First-principles data

Q: What does DFT (PBEsol) give for a (110)-oriented α-BW surface (space group No. 141)?
A: The work function is 4.8 eV.

Task: estimate the r2SCAN meta-GGA result for a (100)-oriented Bi$_2$Sc$_5$Si$_2$ surface (space group No. 64).
Answer: work function 4.3 eV

Task: estimate the r2SCAN meta-GGA result for the (10-12) surface of Zr3Ti2Ga3 (space group P63/mcm).
Answer: work function 4.1 eV

Q: What does r2SCAN meta-GGA give for the (112) surface of CaPdCu (space group Pnma)?
A: The work function is 3.3 eV.

Task: estimate the r2SCAN+U result for a (114)-oriented scheelite-type EuMoO$_4$ surface.
Answer: work function 4.0 eV

Task: estimate the r2SCAN meta-GGA result for a (110)-oriented Nb$_2$OsRe surface (space group No. 225).
Answer: work function 4.5 eV

Task: estimate the r2SCAN+rVV10 result for the (11-20) surface of ScRu2 (space group P63/mmc).
Answer: work function 4.2 eV

Q: What does r2SCAN meta-GGA give for a (111)-oriented NbO$_4$Sr$_2$ surface (space group No. 64)?
A: The work function is 1.9 eV.

Task: estimate the r2SCAN+D4 result for a (001)-oriented Nb$_2$Te surface (space group No. 12).
Answer: work function 4.0 eV

Q: What does r2SCAN meta-GGA give for a (110)-oriented BaIn surface (space group No. 221)?
A: The work function is 2.7 eV.

Task: estimate the r2SCAN meta-GGA result for a (151)-oriented CoFe$_5$ surface (space group No. 65).
Answer: work function 4.4 eV

Q: What does r2SCAN meta-GGA give for a (10$\bar{1}$1)-oriented Al$_2$Ba$_2$Mg$_{15}$ surface (space group No. 166)?
A: The work function is 3.3 eV.

Task: estimate the r2SCAN meta-GGA result for a (10$\bar{1}$0)-oriented Ga$_3$Mo$_2$Zn$_9$ surface (space group No. 164).
Answer: work function 4.2 eV

Task: estimate the r2SCAN meta-GGA result for a (203)-oriented Ir$_5$Pt surface (space group No. 123).
Answer: work function 5.2 eV

Q: What does r2SCAN meta-GGA give for a (210)-oriented fcc Hf surface?
A: The work function is 3.3 eV.
Measurements on Hf (P63/mmc) find a work function of 3.53 eV (thermal work function, thermionic).

Task: estimate the r2SCAN meta-GGA result for a (203)-oriented As$_2$SSc$_6$ surface (space group No. 12).
Answer: work function 3.4 eV

Q: What does r2SCAN meta-GGA give for a (211)-oriented B$_2$Mo$_2$Ti surface (space group No. 127)?
A: The work function is 4.0 eV.

Task: estimate the r2SCAN+rVV10 result for a (01$\bar{1}$5)-oriented Ca$_2$GePd$_3$ surface (space group No. 166).
Answer: work function 3.4 eV

Task: estimate the r2SCAN meta-GGA result for a (102)-oriented Pd$_4$Si$_2$Y surface (space group No. 62).
Answer: work function 3.7 eV

Task: estimate the RPBE result for a (101)-oriented β-Ag$_2$Te surface (space group No. 14).
Answer: work function 4.5 eV

Q: What does r2SCAN meta-GGA give for a (110)-oriented AlCoRuTi surface (space group No. 216) (no spin)?
A: The work function is 4.5 eV.

Task: estimate the r2SCAN meta-GGA result for a (110)-oriented Pr$_3$Sn surface (space group No. 221).
Answer: work function 2.9 eV

Q: What does DFT-LDA give for a (011)-oriented B19 IrMo surface?
A: The work function is 4.9 eV.

Task: estimate the r2SCAN meta-GGA result for a (001)-oriented LaPtSi$_2$ surface (space group No. 63).
Answer: work function 3.8 eV